DFT results

- monoclinic O8TlV3 [P2_1/m]: r2SCAN, from the elastic constants polycrystalline longitudinal sound velocity 3.25 km s⁻¹, transverse elastic wave velocity v_t of the polycrystalline material 1.75 km s⁻¹, elastic Debye temperature 220 K